Calculated properties

| Compound | System | Theory | Remark | Result |
|---|---|---|---|---|
| gas-phase protolysis Ni(Me-amd)2 + N2H4 → Ni(Me-amd)(NH2NH) + HMe-amd | HMe-amd: N,N'-dimethylacetamidine, Me-amd: N,N'-dimethylacetamidinate | PW6B95-D3(BJ)//ωB97X-D3(BJ) | the same calculation in ωB97M-V missed its lab check on activation energies; the saddle lies below the separated products | enthalpy of activation at 298 K (singlet pathway, from separated reactants) -23.2 kJ mol⁻¹ |
| gas-phase reaction SbH2Et → SbH3 + C2H4 | - | ωB97M-V//PBE0-D3(BJ) | not checked against measurements | single-step barrier height in enthalpy at 298 K 258.1 kJ mol⁻¹; one-step Gibbs energy of the transition state relative to the reactants at 298 K and 1 bar 257 kJ mol⁻¹; one-step Gibbs energy of the transition state relative to the reactants at 500 K and 1 bar 256 kJ mol⁻¹; one-step Gibbs energy of the transition state relative to the reactants at 700 K and 1 bar 255 kJ mol⁻¹ |
| gas-phase oxidative addition of PH<sub>3</sub> to RhH(CO)<sub>3</sub> to form RhH<sub>2</sub>(PH<sub>2</sub>)(CO)<sub>3</sub> | - | CCSD(T)//ωB97X-D3(BJ) | the same calculation in ωB97M-V missed its lab check on activation energies; its basis overbinds saddles with such heavy atoms, so the barrier is probably too low | enthalpy of activation at 298 K (singlet pathway, from separated reactants) -1.1 kJ mol⁻¹ |
| the gas-phase protolysis TiCpCl3 + CH3OH → Ti(CH3O)Cl3 + CpH | - | ωB97M-V//ωB97X-D3(BJ) | this method missed its lab check on activation energies; part of the path wasn't followed, so the barrier may be higher | enthalpy of activation at 298 K (singlet pathway, from separated reactants) 105.3 kJ mol⁻¹ |
| gas-phase abstraction Nb((CH3)3CN)(N(CH3)2)3 + OH → Nb(CH3C(CH2)(CH3)N)(N(CH3)2)3 + H2O | - | PBE0-D3(BJ)//ωB97X-D3(BJ) | the same calculation in ωB97M-V missed its lab check on activation energies | Δ‡H at 298 K (doublet PES, referenced to separated reactants) -26.0 kJ mol⁻¹ |
| protonolysis reaction SiHCl<sub>2</sub>I(g) + HI(g) → SiHClI<sub>2</sub>(g) + HCl(g) | - | r2SCAN-D4//ωB97X-D3(BJ) | the same calculation in ωB97M-V missed its lab check on activation energies | enthalpy of activation at 298 K (singlet pathway, from separated reactants) 146.1 kJ mol⁻¹ |
| protonolysis reaction SiHCl(OCH<sub>3</sub>)<sub>2</sub>(g) + CH<sub>3</sub>OH(g) → SiH(OCH<sub>3</sub>)<sub>3</sub>(g) + HCl(g) | - | CCSD(T)//ωB97X-D3(BJ) | the same calculation in ωB97M-V missed its lab check on activation energies | enthalpy of activation at 298 K (singlet pathway, from separated reactants) 49.2 kJ mol⁻¹ |
| gas-phase abstraction reaction between Rh(Me-amd)(CO)<sub>2</sub> and bromine atoms producing Rh(CH<sub>3</sub>NC(CH<sub>2</sub>)NCH<sub>3</sub>)(CO)<sub>2</sub> plus HBr | Me-amd: N,N'-dimethylacetamidinate | ωB97M-V//ωB97X-D3(BJ) | this method missed its lab check on activation energies; the saddle lies below the separated products | Δ‡H at 298 K (doublet PES, referenced to separated reactants) 46.0 kJ mol⁻¹ |
| the gas-phase insertion GeCl4 + GeH2 → GeH2ClGeCl3 | - | CCSD(T)//ωB97X-D3(BJ) | the same calculation in ωB97M-V missed its lab check on activation energies; its basis overbinds saddles with such heavy atoms, so the barrier is probably too low | enthalpy of activation at 298 K (singlet pathway, from separated reactants) -2.7 kJ mol⁻¹ |
| gas-phase protolysis NbH3Cp2 + CH3OH → NbH2(CH3O)Cp2 + H2 | - | ωB97M-V//ωB97X-D3(BJ) | this method missed its lab check on activation energies | enthalpy of activation at 298 K (singlet pathway, from separated reactants) 149.2 kJ mol⁻¹ |
| gas-phase proton-transfer reaction WH(O)2Cl + H2 → WH2(O)2 + HCl | - | PBE0-D3(BJ)//ωB97X-D3(BJ) | the same calculation in ωB97M-V missed its lab check on activation energies; the saddle lies below the separated products | enthalpy of activation at 298 K (singlet pathway, from separated reactants) 120.6 kJ mol⁻¹ |
| gas-phase reaction of Si(CH<sub>3</sub>)<sub>3</sub>(N(CH<sub>3</sub>)<sub>2</sub>) and GeH<sub>4</sub> yielding SiH(CH<sub>3</sub>)<sub>3</sub> and GeH<sub>3</sub>N(CH<sub>3</sub>)<sub>2</sub> | - | r2SCAN-D4//ωB97X-D3(BJ) | not checked against measurements | enthalpy of activation at 298 K (singlet pathway, from separated reactants) 158.3 kJ mol⁻¹ |
| the gas-phase ligand exchange TaH3F2 + SiH4 → TaH4F + SiH3F | - | r2SCAN-D4//ωB97X-D3(BJ) | not checked against measurements; the saddle lies below the separated products | enthalpy of activation at 298 K (singlet pathway, from separated reactants) 92.0 kJ mol⁻¹ |
| the gas-phase protolysis Co(CH2CHCH2)(CO)3 + H2O2 → Co(OOH)(CO)3 + CH3CHCH2 | - | ωB97M-V//ωB97X-D3(BJ) | this method missed its lab check on activation energies | enthalpy of activation at 298 K (singlet pathway, from separated reactants) 87.4 kJ mol⁻¹ |
| gas-phase insertion SiH(N(CH3)2)3 + SiCl2 → CH3N(CH3)Si(N(CH3)2)(SiHCl2)N(CH3)CH3 | - | PW6B95-D3(BJ)//ωB97X-D3(BJ) | the same calculation in ωB97M-V missed its lab check on activation energies | enthalpy of activation at 298 K (singlet pathway, from separated reactants) 18.6 kJ mol⁻¹ |
| gas-phase abstraction Pt(CH3)2(cod) + NH2 → Pt(cyclo[CH2CH2CHCHCH2CHCHCH])(CH3)2 + NH3 | cod: 1,5-cyclooctadiene | PBE0-D3(BJ)//ωB97X-D3(BJ) | the same calculation in ωB97M-V missed its lab check on activation energies | Δ‡H at 298 K (doublet PES, referenced to separated reactants) -0.2 kJ mol⁻¹ |
| the gas-phase abstraction Cu(P(CH3)3)(acac) + Cl → Cu(P(CH2)(CH3)2)(acac) + HCl | acac: acetylacetonate | r2SCAN-D4//ωB97X-D3(BJ) | the same calculation in ωB97M-V missed its lab check on activation energies; the saddle lies below the separated products | Δ‡H at 298 K (doublet PES, referenced to separated reactants) -99.3 kJ mol⁻¹ |
| gas-phase oxidative addition of CH<sub>4</sub> to Mo(CH<sub>2</sub>CHCHCH<sub>2</sub>)<sub>2</sub> to form MoH(CH<sub>2</sub>CHCHCH<sub>2</sub>)<sub>2</sub>(CH<sub>3</sub>) | - | PBE0-D3(BJ)//ωB97X-D3(BJ) | the same calculation in ωB97M-V missed its lab check on activation energies | activation enthalpy at 298 K relative to the separated reactants on the triplet surface 100.3 kJ mol⁻¹ |
| protonolysis reaction SiH<sub>2</sub>Cl<sub>2</sub>(g) + CH<sub>3</sub>SH(g) → SiH<sub>2</sub>ClSCH<sub>3</sub>(g) + HCl(g) | - | ωB97M-V//ωB97X-D3(BJ) | this method missed its lab check on activation energies; part of the path wasn't followed, so the barrier may be higher | enthalpy of activation at 298 K (singlet pathway, from separated reactants) 96.9 kJ mol⁻¹ |
| the gas-phase ligand exchange SiH2ClCH3 + Al(CH3)3 → SiH2(CH3)2 + Al(CH3)2Cl | - | CCSD(T)//ωB97X-D3(BJ) | not checked against measurements | enthalpy of activation at 298 K (singlet pathway, from separated reactants) 81.1 kJ mol⁻¹ |
| protonolysis reaction WCl<sub>6</sub>(g) + H<sub>2</sub>O<sub>2</sub>(g) → W(OOH)Cl<sub>5</sub>(g) + HCl(g) | - | ωB97M-V//ωB97X-D3(BJ) (ωB97X-V for some structures) | this method missed its lab check on activation energies | enthalpy of activation at 298 K (singlet pathway, from separated reactants) 73.7 kJ mol⁻¹ |
| gas-phase abstraction reaction of Br atoms with Ta(CH<sub>3</sub>)<sub>3</sub>Cl<sub>2</sub> to give Ta(CH<sub>2</sub>)(CH<sub>3</sub>)<sub>2</sub>Cl<sub>2</sub> and HBr | - | ωB97M-V//ωB97X-D3(BJ) | this method missed its lab check on activation energies; the saddle lies below the separated products | Δ‡H at 298 K (doublet PES, referenced to separated reactants) 41.9 kJ mol⁻¹ |
| protonolysis reaction BBr<sub>2</sub>NH<sub>2</sub>(g) + NH<sub>3</sub>(g) → BBr(NH<sub>2</sub>)<sub>2</sub>(g) + HBr(g) | - | PW6B95-D3(BJ)//ωB97X-D3(BJ) | the same calculation in ωB97M-V missed its lab check on activation energies | enthalpy of activation at 298 K (singlet pathway, from separated reactants) 13.4 kJ mol⁻¹ |
| gas-phase protolysis Ni(EtCp)2 + HI → Ni(EtCp)I + EtCpH | EtCpH: 1-ethylcyclopentadiene | PBE0-D3(BJ)//ωB97X-D3(BJ) | the same calculation in ωB97M-V missed its lab check on activation energies | activation enthalpy at 298 K relative to the separated reactants on the triplet surface 28.6 kJ mol⁻¹ |